Computed values

| Compound | Space group | Case | Theory | Remark | Minimum Ir–Ir distance at maximum stress among atoms that are neighbors in the unstrained crystal [angstrom] | d_max(Ir–Ir) at peak stress over the neighbour pairs of the undeformed lattice [angstrom] |
|---|---|---|---|---|---|---|
| Ir | Fm-3m | in shear on (110) along [1-10], other stresses relaxed | DFT-r2SCAN | past the first instability in r2SCAN | 2.6 | 2.97 |